Within HSE06 on r²SCAN geometries, a Ga atom (bonded to 4 O at 1.80 to 1.91 Å) in low-density amorphous InGaZnO₄ (5.24 g/cm³) (no defects, quench #5) (remark: such values missed their lab check; a learned potential made the glass) is found to have a NQCC C_Q for Ga-71 of 18.9 MHz.
A Ga atom (bonded to 4 O; 3.73 Å from the defect) at interstitial H (charge -1; as H on metal; nearest metals Zn at 1.7 Å, Zn at 2.1 Å, Ga at 2.5 Å, In at 3.2 Å and Zn at 3.4 Å) in In-Ga-Zn oxide (amorphous, 1:3:2 metal atomic ratio) was studied in LAK on r²SCAN geometries (remark: such values missed their lab check; a learned potential made the glass; usually not the lowest form at this charge), where its NQCC C_Q for Ga-71 equals 19.9 MHz.
A Ga atom (bonded to 5 O at 1.92 to 1.99 Å) (the higher in coupling of 2 such) in Ga₂O₃ in the amorphous state (no defects, quench #2) was studied in HSE06 on r²SCAN geometries (remark: such values missed their lab check; a learned potential made the glass), where its NQCC C_Q for Ga-71 equals -13.5 MHz.